We ran PBE0-D3(BJ)//ωB97X-D3(BJ) on gaseous W(OMe) (name: methoxotungsten) (remark: not checked against measurements; a ground state's spin is unsure) and found that its vertical ionization energy is 6.87 eV, its adiabatic ionization energy is 6.81 eV, its vertical electron affinity is 0.67 eV and its adiabatic electron affinity is 0.83 eV.
When monoclinic hafnium oxide (HfO2) (P21/c, No. 14) (baddeleyite structure, axes a < b < c, β = 100°, in uniaxial strain normal to (100), lateral lattice held) is calculated with r2SCAN meta-GGA (remark: past the first instability in r2SCAN), the lowest phonon frequency (over a small supercell's wavevectors without the translations, negative if imaginary, at 12% tensile strain) is 2.00 THz.
We ran r2SCAN meta-GGA on an O atom (neighbours Ga at 1.84 Å (which has 3 O), In at 2.12 Å (5 O), In at 2.13 Å (6 O); 2.94 Å from the defect) at an O vacancy (charge 0; the missing O was bonded to 2 Ga and 1 Zn; nearest metals Zn at 1.3 Å, Ga at 1.6 Å, Ga at 1.7 Å, Ga at 3.5 Å and In at 3.8 Å) in low-density non-crystalline InGaZnO4 (mass density 4.75 g/cm³) (remark: not checked against measurements; a learned potential made the glass; with the core hole its sign may differ) and found that its initial-state O 1s binding-energy shift (relative to its element's mean in the defect-free film) is 0.02 eV and its initial-state O 1s binding-energy shift (relative to the same atom without the defect) is 0.16 eV.
When [Ru(H2O)6]³⁺(aq) + C4H13N3(aq) ⇌ [Ru(C4H13N3)(H2O)3]³⁺(aq) + 3 H2O (ligand, in any protonation state: diethylenetriamine) is calculated with ωB97M-V/C-PCM//B3LYP-D4 with no outer waters (remark: the same calculation in ωB97M-V/SMD missed its lab check), the log10 of the binding constant at 25 °C is 50.5.
When the dissociation of adsorbed SiCl3 into adsorbed SiCl2 and adsorbed Cl on the Ru/Si-terminated (110) surface of CsCl-type RuSi is calculated with rev-vdW-DF2 (remark: the saddle is mainly another motion than the bond's breaking), the Si-Cl distance in the transition state (breaking bond) is 4.38 Å, the magnitude of the transition state's imaginary frequency (rigid slab) is 24 cm-1, the net Bader charge on the adsorbate in the transition state is -0.25 e and the zero-point correction to the forward barrier is -0.02 eV.
When gaseous PMe2 (name: dimethylphosphorus) is calculated with PBE0-D3(BJ)//ωB97X-D3(BJ) (remark: not checked against measurements), the vertical ionization energy is 8.21 eV, the adiabatic ionization energy is 7.98 eV, the vertical electron affinity is 0.39 eV, the adiabatic electron affinity is 0.47 eV and the anion vertical detachment energy is 0.50 eV.
We ran one-shot HSE06 on r2SCAN+rVV10 orbitals and geometries on a free-standing (0001) film of 6 cation layers cut from wurtzite (P63mc) ZnO (2×2 cell, with 2 × (Cl⁻ added on the positive face and H⁺ added on the negative face) per 36 Å² cell) (remark: this method missed its lab check; sensitive to the arrangement of H; the k-mesh can miss a band edge) and found that its ionisation energy (from the bulk band edge, polarization's positive face) is 8.34 eV and its ionisation energy (from the bulk band edge, polarization's negative face) is 5.91 eV.
We ran harmonic transition-state theory on RPBE//rev-vdW-DF2 on the reaction Rh(acac)(cod)* → Rh(cyclo[CH2CH2CHCHCH2CHCHCH])(acac)* + H* on Rh(111) precovered with 5.7 NH per nm² (1.57 nm² cell, acac: acetylacetonate, cod: 1,5-cyclooctadiene) (remark: may be too fast, as any rise to the separated fragments isn't counted) and found that its log10 of the reaction probability per collision from the gas (300 °C, if the layer doesn't block it) is -43.4.
When grain-boundary Ti in fcc Cu (Σ27 symmetric tilt, (115) plane, [1-10] axis) (one solute atom per 1.00 nm²) is calculated with GGA-PBEsol (remark: the same calculation in r2SCAN missed its lab check), the segregation energy from a substitutional site in bulk Cu (negative if bound) (most stable site) is -0.40 eV.
When an isolated neutral Sr–Ru atom pair (lowest electronic state found, relative to the separate atoms) is calculated with scalar-relativistic Hartree-Fock (remark: not checked against measurements), the interaction energy (1.4 Å apart) is 31.72 eV, the interaction energy (1.5 Å apart) is 20.79 eV, the interaction energy (1.6 Å apart) is 13.97 eV, the interaction energy (1.8 Å apart) is 6.673 eV, the interaction energy (2 Å apart) is 3.709 eV and the interaction energy (2.2 Å apart) is 2.283 eV.
We ran GGA-PBEsol on randomly distributed substitutional Si on Ru sites in hexagonal ruthenium (Ru) (P63/mmc, No. 194) (12.0 per 100 lattice sites) and found that its root-mean-square displacement of the atoms from their lattice sites is 0.08 Å and its largest principal strain against the perfect crystal at equal volume (in any cell, uncertain by up to 2 points) is 0.5 %.
When the reaction HfCl4* → Hf vacancy + HfCl4(g) at a top Hf atom (originally bonded to 6 F) on HfF4(100) (1.52 nm² cell) is calculated with ωB97M-V//r2SCAN+rVV10 (remark: not checked against measurements; a state may be metastable), the desorption energy of the etch product is 2.49 eV.
We ran HSE06 hybrid DFT on a substitutional magnesium impurity at the aluminum site adjacent to a hydrogen interstitial defect in alpha-alumina (R-3c, No. 167) (charge -1, spin 1/2, about C3 symmetry, nucleus: Al with 6 O at 1.83 to 2.02 Å, 3.65 Å from the atom with the most spin, mean of 3 alike) (remark: this charge is never the stable one) and found that its quadrupole coupling eQVzz/h of ²⁷Al is 2.22 MHz, its field-gradient asymmetry η is 0.34 and its net spin on the atom (in its Voronoi cell) is 0.001 electrons.
When the elementary step CH3NC(CH3)NCH* → CH2NC(CH3)NCH* + H* at the Al/Co-terminated (110) surface of CoAl is calculated with harmonic transition-state theory on optB88-vdW//rev-vdW-DF2 (remark: the same calculation in rev-vdW-DF2 missed its lab check on barriers), the log10 of the forward rate constant in s⁻¹ (200 °C) is 4.2, the log10 of the forward rate constant in s⁻¹ (300 °C) is 5.5, the log10 of the forward rate constant in s⁻¹ (400 °C) is 6.5 and the log10 of the backward rate constant in s⁻¹ (300 °C, per site at unit coverages) is 4.7.
We ran HSE06 hybrid DFT on a phosphorus interstitial defect in sinoite (disilicon dinitride oxide) (remark: a lower state may be missing; the host's gap may be too narrow; this method missed its lab check) and found that its transition level above valence band (+3/+2) is 0.72 eV, its transition level below conduction band (+3/+2) is 5.87 eV, its transition level above valence band (+2/+1) is 1.60 eV, its transition level below conduction band (+2/+1) is 4.99 eV, its transition level above valence band (+1/0) is 2.73 eV and its transition level below conduction band (+1/0) is 3.87 eV.
We ran ωB97X-D3(BJ) on gaseous RuCpMe(CO) (name: carbonyl(cyclopentadienyl)(methyl)ruthenium) and found that its Hirshfeld charge on the Ru atom is 0.33 e, its Hirshfeld charge on the cyclopentadienyl ligand is -0.03 e, its Hirshfeld charge on the methyl ligand is -0.20 e and its Hirshfeld charge on the carbonyl ligand is -0.10 e.
When the reaction CHOH* → COH* + H* on Sc/Si-terminated ScSi(010) (axes c < a < b) is calculated with optB88-vdW//rev-vdW-DF2 (remark: not checked against measurements; the program warned about an electronic state), the reaction energy (each species adsorbed separately) is 0.02 eV.
We ran ωB97M-V//ωB97X-D3(BJ) on the gas-phase dissociative ionization e⁻ + YCl2(OEt) → YCl2⁺ + OEt + 2 e⁻ (remark: not checked against measurements; a structure keeps a stray imaginary mode) and found that its thermochemical threshold energy at 0 K is 11.60 eV.
When 3C-SiC:In (F-43m, [In] = 1.8×10²¹ cm⁻³, 3.7% of C sites) (periodic array of neutral dopants, at the undoped r2SCAN lattice, no spin-orbit coupling) is calculated with HSE06 on r2SCAN geometries (remark: not checked against measurements), the dopant scattering potential for holes (rms matrix element times cell volume, between states 0.83 Å⁻¹ apart and 0.26 eV from the band edge) is 26 eV Å³.
We ran r2SCAN meta-GGA on an O atom (bonded to 2 In and 1 Ga; 3.59 Å from the defect) at interstitial H (charge +1; as a hydroxyl; nearest metals In at 2.5 Å, Zn at 2.5 Å, Zn at 2.5 Å, Ga at 2.7 Å and Ga at 3.0 Å) in amorphous In-Ga-Zn oxide (In:Ga:Zn = 3:1:2) (remark: such values missed their lab check; a learned potential made the glass) and found that its quadrupole coupling C_Q of ¹⁷O is 5.87 MHz and its field-gradient asymmetry η is 0.87.
When fluorine substituting for oxygen in amorphous indium gallium zinc oxide (In:Ga:Zn = 1:1:2) (at an O site originally bonded to Ga at 1.82 Å, Zn at 1.96 Å, Zn at 1.97 Å, Fermi level at the conduction band minimum, against ½F2 and ½O2) is calculated with DD-PBE0 (remark: a learned potential made the glass; not checked against measurements; one site in one model), the formation energy (charge +1) is -0.25 eV and the formation energy (charge -1) is 0.93 eV.
When substitutional zinc in silicon (Si) (charge -2, no free-carrier scattering, 1e20 defects/cm³) is calculated with HSE06 (partly with r2SCAN force constants) + T-matrix and Boltzmann transport (remark: the same calculation in r2SCAN missed its lab check on dopants that give free carriers), the lattice thermal conductivity at 300 K (free paths limited by boundaries to 20 nm) is 13.3 W/(m K), the lattice thermal conductivity at 300 K (free paths limited by boundaries to 100 nm) is 25.7 W/(m K) and the lattice thermal conductivity at 300 K (free paths limited by boundaries to 1000 nm) is 43.1 W/(m K).
When interstitial O near the SiO2/Si(110) interface (2.0 Å into the Si from interface 1, bonded to 2 Si at charge 0, Fermi level at the VBM of Si, against O2 molecules) is calculated with r2SCAN meta-GGA (remark: one site in one model; not checked against measurements), the formation energy (charge 0) is -3.36 eV.
When the reaction [C6H5N]H* + Mo(NMe2)4 → [C6H5N]Mo(NMe2)3* + HNMe2 (Mo(NMe2)4 = tetrakis(dimethylamido)molybdenum) at a full inhibitor layer of aniline (bound by aniline → C6H6N* + ½ H2; 2.6 per nm²), less one molecule per cell, on bare molybdenum(110) (1.54 nm² cell, gas at 10 Pa) is calculated with transition-state theory on optB88-vdW//r2SCAN+rVV10 (remark: not checked against measurements; an unconfirmed saddle; with estimated vibrations), the log10 of the reverse rate constant in s⁻¹ (250 °C) is 9.5 and the log10 of the reaction probability per collision (250 °C) is -1.8.